Simulation summary

With r²SCAN, we obtain for AgBiCr2O6 in R3 a formation energy of -1.53 eV per atom.
Calculations on orthorhombic KSc2F7 in Cmmm with r²SCAN yield a formation energy of -4.08 eV per atom.